First-principles data

r2SCAN+U run on MgTi2Si4O12 [#1] finished: largest local spin moment inside an integration sphere = 0.71 μ_B
DFT-r2SCAN run on Cu3Ag7 [#8] finished: closest Cu–Cu contact distance = 2.51 Å, minimum copper–silver bond distance d_min = 2.63 Å, closest Ag–Ag contact distance = 2.83 Å
DFT-r2SCAN run on TaNb5 [#65] finished: bulk modulus K = 179 GPa
r2SCAN+U+rVV10 run on Fr2MnI6 [Fm-3m] finished: ε″ (interband, 3 eV) = 0.82, ε″ (interband, 5 eV) = 0.67
DFT-r2SCAN run on orthorhombic perovskite KCaF3 finished: number of electrons in occupied 3p states per K atom = 6.0, occupied K 3p band centre relative to the VBM = -9.36 eV, number of electrons in occupied 2p states per F atom = 5.8, occupied F 2p band centre relative to the VBM = -0.58 eV
DFT-r2SCAN run on Zn3NF3 [#221] finished: conduction-band effective mass = 0.30 m_e
r2SCAN with spin–orbit coupling run on RbKPbS2 [#12] finished: spin splitting ΔEVB = 0.00 meV, linear-in-k valence-band spin-splitting parameter = 0.00 eV Å, conduction-electron spin splitting = 0.00 meV, linear spin-splitting coefficient of the conduction band = 0.00 eV Å
r2SCAN+rVV10 run on Ba5RhBi2 [#55] finished: average Bader volume per Ba atom = 32.2 Å^3, average Bader volume per Rh atom = 43.8 Å^3, average Bader volume per Bi atom = 56.1 Å^3
r2SCAN+rVV10 shifted to the HSE06 gap run on CuSb2Xe4F20 [#82] finished: direct absorption onset at α = 1 μm⁻¹ = 5.44 eV, calculated absorption onset energy minus bandgap = 0.93 eV, direct absorption onset at α = 10 μm⁻¹ = 6.82 eV, 589 nm absorption coefficient due to k-conserving transitions = 0.00 per μm, ideal solar conversion efficiency of a 0.5 micron thick PV cell without phonon-assisted absorption = 0.0 %
DFT-r2SCAN run on K3SiH7 [#12] finished: electron effective mass along b = 0.59 m_e, electron m* (∥ a) = 0.70 m_e, out-of-plane (⊥ ab) electron effective mass m* = 0.91 m_e
DFT-r2SCAN run on Sr2CaSbO6 [#14] finished: modulus of rigidity = 54.0 GPa, Young's modulus = 140 GPa, lateral contraction ratio ν = 0.29, density ρ = 5.02 g/cc, incompressibility K = 114 GPa, universal anisotropy factor AU = 0.20
DFT-r2SCAN run on ScTaB4 [Immm] finished: electronic DOS at the Fermi energy = 0.11 per eV per atom
r2SCAN+U run on FeP2O7 [#2] finished: average Bader volume per Fe atom = 7.6 Å^3, average Bader volume per P atom = 2.8 Å^3, average Bader volume per O atom = 15.4 Å^3
r2SCAN+rVV10 run on RbLuSiS4 [#62] finished: electron effective mass along b = 0.54 m_e, me*[001] = 0.79 m_e
DFT-HSE06 run on KCaRu2O8 [#164] finished: size of the largest magnetic moment inside any ruthenium atomic sphere = 0.61 μ_B, size of the largest magnetic moment inside any oxygen atomic sphere = 0.16 μ_B
r2SCAN+rVV10 run on WMoTeSeS2 [#156] finished: L* = 71, a* coordinate in CIELAB color space = -1, CIE 1976 b* coordinate = -2, C*ab = 2
DFT-HSE06 run on LiPbAs [#166] finished: calculated band-gap energy = 0.1 eV
DFT-r2SCAN run on NbFeGa [P-62m] finished: elastic constant C11 = 251 GPa, elastic constant C12 = 68.4 GPa, elastic constant C13 = 112 GPa, elastic constant C33 = 232 GPa, elastic constant C44 = 89.8 GPa
DFT-r2SCAN run on La2MgSn9 [#123] finished: real permittivity ε′ at 633 nm = -25, ε2 at 633 nm = 22
DFT-r2SCAN run on Na3SiS3 [#14] finished: ΔEf = -1.2 eV atom⁻¹
DFT-r2SCAN run on Sr3Al2SnSi [#44] finished: calculated SOC-corrected band gap = 0.00 eV
DFT-r2SCAN run on Sr2AgNpO6 [#12] finished: conduction-band effective mass = 4.80 m_e
DFT-r2SCAN run on cubic double perovskite Ba2MgWO6 finished: B/G = 1.65, longitudinal sound velocity = 5.83 km s⁻¹, vt = 3.38 km s⁻¹, vm = 3.75 km s⁻¹, Debye temperature θD = 470 K, theoretical minimum κL = 1.2 W m⁻¹ K⁻¹
DFT-r2SCAN run on SrSc2O4 [#63] finished: number of electrons in occupied 3d states per Sc atom = 1.2, occupied Sc 3d band centre relative to the VBM = -2.19 eV, number of electrons in occupied 2p states per O atom = 5.1, occupied O 2p band centre relative to the VBM = -1.69 eV